Within r2SCAN, Au<sub>2</sub>CuAl (C2/m, no. 12) is found to have an Al quadrupolar coupling constant C<sub>Q</sub> (absolute value) of 1.79 MHz and a frequency of the uppermost Al NQR line of 0.514 MHz.

Within r2SCAN+rVV10, RbAg2Br3 (Cmcm) is found to have a V/N of 31.5 Å3/atom.